Computed values

Crystal & Symmetry & Case & Method & Remark & Result \\
\hline
amorphous In-Ga-Zn oxide (In:Ga:Zn = 1:3:6) & - & O atom (bonded to 4 Zn; 3.72 Å from the defect) at an O vacancy holding two H (charge +2; as one H on metal and a hydroxyl; the missing O was bonded to 2 Ga and 1 Zn; nearest metals Ga at 1.8 Å, Ga at 1.9 Å, Zn at 2.6 Å, Zn at 3.2 Å and Ga at 3.4 Å) & HSE06 on r2SCAN geometries & such values missed their lab check; a learned potential made the glass & C_Q(¹⁷O) 1.35 MHz \\
monoclinic ZrO2 & P21/c & Cl on O's site next to Sc on Zr's site, charge -1, spin 1/2, on the O site with 3 Zr at a mean 2.09 Å, about C1 symmetry, nucleus: Zr with 7 O at 2.05 to 2.30 Å, 3.29 Å from the atom with the most spin & r2SCAN on HSE06 geometries & hardly checked against measurements for such a metal; much of the isotropic part may be the PAW potential's error; the isotropic part is numerically unsure by about 3 MHz; the orbital term is left out, and may be large; the isotropic part lacks core polarization; in a test radical the isotropic part was over 25% off the all-electron value & a$_{iso}$(⁹¹Zr) 6.03 MHz \\
N-covered Mo(211) at a coverage of 1.0 N atoms/nm², starting from the clean surface & - & A = 0.97 nm² per surface cell & r2SCAN+rVV10 & r2SCAN+rVV10's magnetism here may be an artefact & broken backbonds per supercell 0 \\
short-circuited TiN(111)/wz-Al$_{0.67}$Sc$_{0.33}$N(0001)/TiN(111) heterostructure with each electrode terminated by its Ti plane & - & 8 cation planes thick, ordered alloy with zigzag chains of the rarer cation, rock-salt TiN strained to fit the film, abrupt single-domain model, with Pt in place of the metal of the electrode's first plane at its top interface & r2SCAN+rVV10 & not checked against measurements; the electrode is strained by up to 5.6%; an electrode reconstructed & polarisation-induced change in mean electron barrier Δφ$_n$ (both interfaces, up state minus down state) -0.20 eV; excess energy of the P↑ state over the P↓ state -1.94 J m-2; V$_{top}$ for equally stable P↑ and P↓ states (first order) 0.86 V \\